DFT results

SnGe2O6 (C2, #5), P1 order with 33% unlike pairs by DFT (r2SCAN) -> theoretical density 4.571 g/cc, nearest-neighbor distance averaged over all atoms 1.793 angstrom, unit cell dimension a 8.785 angstrom, unit cell dimension b 5.007 angstrom, length of lattice vector c 11.89 angstrom, conventional unit-cell parameter β 90.21 degrees